When Pd2B in #58 (single-crystalline, (101) top surface, in-plane current with I ⟂ [010], specularity parameter p = 0 at all surfaces) is calculated with r2SCAN + a Boltzmann size-effect model (remark: not checked against measurements; its bulk resistivity comes from a calculation that missed its lab check), the electrical resistivity at T = 295 K for a square cross-section interconnect line with 5 nm width is 56.5 μΩ cm, the electrical resistivity at T = 295 K for a square cross-section interconnect line with 10 nm width is 34.5 μΩ cm and the electrical resistivity at T = 295 K for a square cross-section interconnect line with 20 nm width is 23.6 μΩ cm.
When Ti(N(CH3)2)4 adsorbed on Si-terminated C54-TiSi2(111) precovered with 8.8 Si per nm² (1.82 nm² surface supercell) is calculated with r2SCAN+rVV10//rev-vdW-DF2 (remark: the same calculation in rev-vdW-DF2 missed its lab check on clean surfaces; the search may have missed a lower arrangement of the layer), the surface binding energy of the adsorbate, Eb (negative if bound) is -1.89 eV.
We ran LAK on r2SCAN geometries on F-43m SiGe containing 3.7×10²⁰ cm⁻³ of Bi_Si defects (1.56% of Si sites) (ordered alloy, periodically repeated neutral dopants, lattice constants fixed at the undoped r2SCAN values, no SOC) (remark: not checked against measurements) and found that its height of the Fermi level above the conduction band bottom is 0.118 eV.
When the +2 charge state of the peroxide created when holes self-trap in an amorphous InGaZnO4 model cooled at 3 K/ps (charge +2, as a peroxide ion, with O bonded to In at 2.16 Å, Zn at 2.29 Å, In at 2.42 Å, and O bonded to Ga at 2.03 Å, Zn at 2.06 Å) is calculated with r2SCAN meta-GGA (remark: a learned potential made the glass), the O–O bond length is 1.481 angstrom, the highest local vibrational mode frequency of the defect (harmonic, frozen host) is 855 1/cm and the mean Bader charge on those oxygen atoms is -0.70 e.
We ran ωB97M-V//ωB97X-D3(BJ) on gaseous ZrF4(SMe2) (name: (dimethyl sulfide)tetrafluorozirconium) and found that its proportion of S 3p character in the vertically ionised molecular orbital is 78 %, its proportion of H 1s character in the vertically ionised molecular orbital is 11 %, its proportion of F 2p character in the vertically ionised molecular orbital is 4 % and its r_rms (ionized orbital, vertical ionization) is 1.7 angstrom.
We ran r2SCAN+rVV10 on the etch step (*N)2SiF2 + CF4(g) → (*N)SiF3 + *N(CF3) (CF4 breaking the Si-N back bond; once the site has reacted with 1 HF) on amorphous Si3N4 surface bearing 4.3 fluorine atoms and 4.3 NH groups per square nanometer (Si site with initial bond lengths Si-F 1.58, 1.58 Å and Si-N 1.72, 1.74 Å, breaking the 1.72 Å bond, 1.16 nm² cell) (remark: its edge-sharing tetrahedra may be unusually reactive; one patch of a glass that a learned potential made; one site of one small amorphous model; the surface is metastable, as it has a lower form) and found that its zero-point energy correction to the reaction energy relative to the separated reactants is 0.03 eV.
When t-ZrO2:Al (P42/nmc) with 6.25% Al on the cation sublattice and 1.56% charge-compensating V_O on the O sublattice (in-plane cell vectors of the polar phase's (111) plane scaled by -1% biaxial strain, own orientation of lowest energy, one special quasi-random Zr30Al2O63 cell) is calculated with r2SCAN+rVV10 (remark: not checked against measurements), the computed electronic band gap (counting any defect levels) is 4.28 eV.
We ran optB88-vdW//r2SCAN+rVV10 on the reaction [C4H7O]* + Ru(tmm)(CO)3 → [C4H7O]Ru(tmm)(CO)2* + CO (Ru(tmm)(CO)3 = tricarbonyl(trimethylenemethane)ruthenium) at a full inhibitor layer of butanal (bound by butanal → C4H7O* + ½ H2; 4.0 per nm²), less one molecule per cell, on clean (110) facet of W (1.48 nm² surface unit cell) (remark: not checked against measurements; from a constrained structure, not a true saddle) and found that its apparent barrier (transition state vs. separated reactants) is -0.10 eV and its activation barrier relative to the adsorbed state is 0.91 eV.
When breakdown of CHC already adsorbed on Al-terminated Al3Ti(110) into CH* and adsorbed C is calculated with optB88-vdW//rev-vdW-DF2 (remark: the same calculation in rev-vdW-DF2 missed its lab check; the saddle has no imaginary mode on a rigid slab), the energy barrier for the surface reaction from the adsorbed initial state is 0.78 eV.
We ran transition-state theory on rev-vdW-DF2//r2SCAN+rVV10 on the reaction O-H* + Si(nPr)Cl3 → O-Si(nPr)Cl2* + HCl (first ligand exchange) on hydroxylated α-Al2O3(0001) surface (15.3 bridging OH nm⁻²) (surface cell area 1.37 nm²) (remark: r2SCAN+rVV10 missed its lab check on barriers) and found that its log₁₀ of the first-order rate constant for reaction from the adsorbed state, in s⁻¹, at 100 °C is -3.2, its log₁₀ of the first-order rate constant for reaction from the adsorbed state, in s⁻¹, at 200 °C is -0.1, its log₁₀ of the first-order rate constant for reaction from the adsorbed state, in s⁻¹, at 300 °C is 1.9 and its log₁₀ of the first-order rate constant for reaction from the adsorbed state, in s⁻¹, at 400 °C is 3.4.
We ran r2SCAN+rVV10 on a free-standing (011) film of 8 cation layers cut from polar orthorhombic (Pca21) ZrO2 (polar axis c, with 1 H2O taken up on each face and 1 × (H⁺ taken off on the positive face and H⁺ added on the negative face) per 38 Å² cell) (remark: not checked against measurements; sensitive to the arrangement of H; the k-mesh can miss a band edge) and found that its ionization potential of the positively poled surface is 6.91 eV, its ionization energy of the negative polar surface is 6.79 eV, its electron affinity (EA) on the face with positive polarisation charge is 2.88 eV, its χ (P⁻ surface) is 2.76 eV and its computed electronic band gap (counting any surface states) is 4.03 eV.
When an O vacancy (charge 0; 3.8 Å into the amorphous SiO2 from the interface; nearest its centre are Si at 1.4 Å, Si at 1.4 Å and O at 2.4 Å) in a stack of (111)Si/SiO2 structure is calculated with PBEsol on HSE06 geometries (remark: atoms' shifts narrowly missed their lab check; one small model of the interface), the defect-induced Si 2p core-level binding-energy shift without final-state effects, for an individual atom 4.0 Å from the defect centre is 0.05 eV.
When the 8-formula-unit brookite TiO2 cell containing 2 Er in place of Ti and 1 vacant O site (lowest in energy of the arrangements tried, cell shape and volume relaxed) is calculated with DFT-LDA (remark: the same calculation in r2SCAN+rVV10 missed its lab check; the brookite cell is partly reconstructed; these methods wrongly put other TiO2 phases below rutile; the brookite cell's phonons weren't tested), the total energy with respect to the rutile phase is -174.0 meV per formula unit.
We ran r2SCAN meta-GGA on a zinc-on-strontium substitution (ZnSr) in cubic TiSrO3 in #221 and found that its zinc Bader net charge at a total defect charge of +2 is 1.36 e and its zinc Bader net charge at a total defect charge of 0 is 1.35 e.
We ran r2SCAN+rVV10 on AlMe2(OiPr) adsorbed on Si(110), with one H on each top Si atom (associative (non-dissociative) adsorption at 0.80 nm⁻²) and found that its net Bader charge of the adsorbate is -0.01 e and its E_vac(after adsorption) − E_vac(before adsorption) is 0.17 eV.
When gaseous SiHFCl (name: chlorofluorosilyl radical) is calculated with ωB97X-D3(BJ), the harmonic normal-mode frequency no. 1 of 6 counted from the lowest is 240 1/cm, the harmonic normal-mode frequency no. 2 of 6 counted from the lowest is 562 1/cm, the harmonic normal-mode frequency no. 3 of 6 counted from the lowest is 709 1/cm, the harmonic normal-mode frequency no. 4 of 6 counted from the lowest is 769 1/cm, the harmonic normal-mode frequency no. 5 of 6 counted from the lowest is 893 1/cm and the harmonic normal-mode frequency no. 6 of 6 counted from the lowest is 2196 1/cm.